{"formula": "MgB2S4", "sg": "I4/m", "case": "neutral S vacancy, 56-atom cell, from the pure elements", "xc": "HSE06", "remark": "doubtful: it includes the strain energy of another functional's geometry", "E_f [eV]": 3.7}
{"formula": "Au8Al", "sg": "C2/m", "case": "neutral Au vacancy (site 3 of 3), 27-atom cell", "xc": "r2SCAN", "remark": "doubtful: the cells may differ in a second way, such as a distortion that only some of them made, so their differences needn't come from the stated change", "average DOS within approximately ±0.4 eV of the Fermi level [states/eV per atom]": 0.290}